| Compound | Symmetry | Case | Method | Vacancy-induced change in total magnetic moment [μ_B] |
|---|---|---|---|---|
| Rb₂CuNbTe₄ (rubidium copper niobium telluride) | Fddd, orthorhombic | neutral point defect V_Cu | r2SCAN+rVV10 | 0.00 |
| trilithium vanadate | Pmn2₁, orthorhombic | neutral point defect Va_O | r2SCAN+U | 0.00 |
| LiCuO | I4/mmm | neutral Cu vacancy | PBEsol | 0.00 |
| Ag3Ge2Si3P6 | I-43m | neutral Ag vacancy | r²SCAN | 0.00 |
| BaLaCuTe3 | Pnma | neutral Te vacancy | r²SCAN | 0.00 |
| Zn4Ta2O9 | P-3c1 | neutral O vacancy | HSE06 | 0.00 |
| SrNb₈O₁₄ (strontium niobium oxide) | Pbam, orthorhombic | neutral point defect V_Nb | r²SCAN | 1 |
| Mg-Fe-Ir compound MgFeIr₂ | Fm-3m, cubic | neutral point defect V_Ir | r²SCAN | -0.42 |